Computed values

## IrRu in Pm-3m
LDA results
net magnetic moment μ: 0.05 μB per atom

## AgMnAlTe3 in P1
HSE06 results
net magnetic moment μ: 0.00 μB per atom

## MoCl3 in R-3c, #167
PBEsol results
remark: not the ground state; doubtful: two programs disagree under PBEsol
net magnetic moment μ: 0.75 μB per atom

## HfV2S2Se4 in P3m1, #156
HISS results
net magnetic moment μ: 0.24 μB per atom

## Fe2RhAu in C2/m, #12
MS-B86bl results
net magnetic moment μ: 1.77 μB per atom

## KSmSe2 in R-3m, #166, under 0.5 GPa
HSE06 results
net magnetic moment μ: 1.25 μB per atom

## OsHCl6 in C2/m, #12, under 2 GPa
B1WC results
net magnetic moment μ: 0.00 μB per atom

## BaIrSnO6 in P312
mBEEF results
remark: not the ground state
net magnetic moment μ: 0.33 μB per atom